First-principles data

| Formula | System | Functional | Remark | Segregation energy relative to a substitutional site in bulk RhAl (negative = favorable segregation) [eV] |
|---|---|---|---|---|
| Ge substituting for Rh at the Σ3 (112)[1-10] symmetric tilt grain boundary in CsCl-type RhAl | substituting on the most open Rh site, one solute atom per 0.87 nm² | r²SCAN | not checked against measurements | -0.63 |